Calculated properties

Task: estimate the RPBE-D3//r²SCAN+rVV10 result for WCl5 on F-functionalized α-cristobalite SiO2(101) (4.9 F per nm²) (0.61 intact molecules per nm²) (remark: not checked against measurements).
Answer: Ead (negative values indicate attraction to the surface) -0.34 eV